| formula | system | method | remark | result |
|---|---|---|---|---|
| W(110) (clean surface) | reaction SiMe2(NMe2)2 → C6H17N2Si* + H* (by C-H scission; SiMe2(NMe2)2 = bis(dimethylamino)dimethylsilane), cell footprint 1.13 nm² | r²SCAN+rVV10 | not checked against measurements | reaction energy before product desorption, relative to the separated reactants -2.44 eV |
| amorphous SiO₂ with 4.1 OH/nm² | reaction O-H* + Hf(NMe2)4 → O-Hf(NMe2)3* + HNMe2 (Hf(NMe2)4 = tetrakis(dimethylamido)hafnium) at a full inhibitor layer of 1,3-diisopropylimidazol-2-ylidene (bound by IiPr + H* → C9H17N2*; 0.7 per nm²), cell footprint 1.45 nm² | r²SCAN+rVV10 | not checked against measurements; one patch of a glass that a learned potential made; the slab has a lower form | reaction energy before product desorption, relative to the separated reactants -2.26 eV; ΔE_rxn (separated reactants → separated products) -1.57 eV |